With PBEsol, we obtain for RuNi3Si8 in C2/m, no. 12 a ⟨dNN⟩ (Ni site, 8-fold coordination) of 2.340 angstrom.